Task: estimate the DFT-r2SCAN result for MgCrIr4Ga2 (P4/mmm).
Answer: field gradient Vzz (Cr) 0.60 ×10²¹ V/m²

Task: estimate the DFT-r2SCAN result for monoclinic MgPd8Pt2 (#12).
Answer: field gradient Vzz (Pt) -3.89 ×10²¹ V/m² and field gradient's asymmetry (Pt) 0.00

Task: estimate the r2SCAN+rVV10 result for monoclinic Sr8IrPd2 (#12).
Answer: field gradient Vzz (Ir) 3.92 ×10²¹ V/m², field gradient's asymmetry (Ir) 0.85, quadrupole coupling size (Ir) 77.4 MHz and highest NQR line (Ir) 43.1 MHz

Task: estimate the DFT-r2SCAN result for orthorhombic La3Au (#62).
Answer: field gradient Vzz (Au) 29.8 ×10²¹ V/m², field gradient's asymmetry (Au) 0.06, quadrupole coupling size (Au) 394 MHz and highest NQR line (Au) 197 MHz

Q: What does DFT-r2SCAN give for tetragonal WPt6Ga (#123)?
A: The field gradient Vzz (W) is 0.95 ×10²¹ V/m² and the field gradient's asymmetry (W) is 0.00.

Task: estimate the DFT-r2SCAN result for orthorhombic CaMgPt2 (#47).
Answer: field gradient Vzz (Pt) -15.5 ×10²¹ V/m² and field gradient's asymmetry (Pt) 0.15

Task: estimate the DFT-r2SCAN result for tetragonal HfRh2IrB (#123).
Answer: field gradient Vzz (Hf) 4.10 ×10²¹ V/m², quadrupole coupling size (Hf) 334 MHz, highest NQR line (Hf) 71.6 MHz, field gradient Vzz (Rh) -2.34 ×10²¹ V/m² and field gradient's asymmetry (Rh) 0.60

Q: What does DFT-r2SCAN give for WNi2Ir2 (C2/m)?
A: The field gradient Vzz (Ir) is -8.24 ×10²¹ V/m², the field gradient's asymmetry (Ir) is 0.48, the quadrupole coupling size (Ir) is 163 MHz and the highest NQR line (Ir) is 84.3 MHz.